We ran HSE06 hybrid DFT on the (100) face of TiV3 (P4/nmm, #129) (4.5 Å slab) and found that its D(E) averaged from about 0.2 eV below to about 0.2 eV above EF is 0.692 states/eV per atom.
When Pd2Au2Zn (Fmmm, #69) is calculated with r2SCAN meta-GGA, the lattice parameter along the a axis is 4.152 Å, the b-axis length is 4.159 Å, the c is 18.00 Å, the density ρ is 14.36 g/cc, the mean distance to the closest neighbouring atom is 2.691 Å and the average distance between Au and its 12 nearest neighbours is 2.894 Å.
We ran MGGAC on the (100) face of Pt3Cu4 (C2/m, #12) (5.2 Å slab) and found that its calculated bandgap energy is 0.0 eV.
We ran MACE-MPA-0 (machine-learned potential) on a neutral calcium vacancy defect (Vac_Ca) in CaCoNiSi2 (I-4m2, #119) (25-atom supercell, elemental reference states) and found that its formation energy is 3.2 eV.
When the (10-10) face of CdSnCl6 (R-3, #148) (9.0 Å slab) is calculated with HSE06 hybrid DFT, the surface formation energy is 0.1 J m-2.
When TaPt2 (Immm, #71) is calculated with HSE06 hybrid DFT, the D(E) averaged from about 0.4 eV below to about 0.4 eV above EF is 0.422 states/eV per atom.
We ran DFT (PBEsol) on SmBi2O4Br (P4/mmm, #123) and found that its D(E) averaged from about 0.4 eV below to about 0.4 eV above EF is 0.693 states/eV per atom, its spin polarization around the Fermi energy is 99.38 % and its maximum local spin moment is 4.971 Bohr magnetons.
We ran PET-OMat-S (machine-learned potential) on Co4Ni5Cu (Cm, #8) and found that its atomic volume is 11 A^3/atom.
We ran MACE-MPA-0 (machine-learned potential) on Ag3Cu4 (R-3m, #166) and found that its C44 is 27.20 GPa, its ν (Hill average) is 0.357, its aggregate compressional wave velocity VP is 4.022 km/s, its transverse acoustic velocity vT in polycrystalline form is 1.895 km/s and its θD from elastic constants is 258.5 K.
When Cl substituting for Se (site 2 of 2) in Pb8S3Se4Te (P4/mmm) (1 in 8) is calculated with r2SCAN meta-GGA (remark: doubtful), the substitutional energy is 0.0 eV.
When the (001) face of K2Ag2GeS4 (Fddd, #70) (15.5 Å slab) is calculated with DFT (PBEsol), the EA is 3.1 eV.
We ran HSE06 hybrid DFT on SnPt11Al4 (Pm, #6) (near configuration) (remark: doubtful: it includes the strain energy of another functional's geometry) and found that its energy of the pair relative to the two isolated defects is 0.872 eV.